Formula & Space group & Case & Method & Remark & ⁹¹Zr principal hyperfine coupling constant of smallest magnitude [MHz] & ⁹¹Zr principal hyperfine coupling constant of intermediate magnitude [MHz] & A(⁹¹Zr) principal value (largest in magnitude) [MHz] \\
\hline
monoclinic ZrO₂ & - & chlorine incorporated on the oxygen sublattice neighboring yttrium incorporated on the zirconium sublattice, charge -1, spin 1/2, on the O site with 3 Zr at a mean 2.09 Å, about C1 symmetry, nucleus: Zr with 6 O at 2.09 to 2.29 Å and 1 Cl at 2.46 Å, with the most spin & HSE06 hybrid DFT & hardly checked against measurements for such a metal; much of the isotropic part may be the PAW potential's error; the isotropic part is numerically unsure by about 3 MHz; the orbital term is left out, and may be large; the isotropic part lacks core polarization & 40.0 & 60.3 & 81.0 \\
cubic Y₂O₃ & - & zirconium incorporated on the yttrium sublattice neighboring an yttrium vacancy, charge -1, spin 1/2, on the Y site with 6 O at a mean 2.28 Å and the Y site with 6 O at a mean 2.28 Å, about C1 symmetry, nucleus: Zr with 6 O at 1.98 to 2.28 Å, part of the defect, 5.71 Å from the atom with the most spin & HSE06 hybrid DFT & this charge is never the stable one; the isotropic part is numerically unsure by about 3 MHz; the isotropic part lacks core polarization & 0.05 & 0.06 & -0.07 \\
ordered Hf₀.₅Zr₀.₅O₂ & Pc & nitrogen incorporated on the oxygen sublattice neighboring strontium incorporated on the hafnium sublattice, polar orthorhombic phase, Hf and Zr in alternate (001) planes, charge +2, spin 1/2, on the O site with 2 Hf and 1 Zr at a mean 2.11 Å, about C1 symmetry, nucleus: Zr with 6 O at 1.99 to 2.48 Å and 1 N at 2.23 Å, 2.23 Å from the atom with the most spin & HSE06 hybrid DFT & the isotropic part is numerically unsure by about 3 MHz; the isotropic part lacks core polarization & -11.5 & -12.9 & -30.4 \\